First-principles data

NbSe6Sn2Te2Zr [Pm] by MACE-MPA-0 (machine-learned potential) (remark: doubtful: it includes the strain energy of another functional's geometry) -> excess enthalpy over a mechanical mixture of Pm ZrNbSn2Te8 and Pm ZrNbSn2Se8 3.587 meV/atom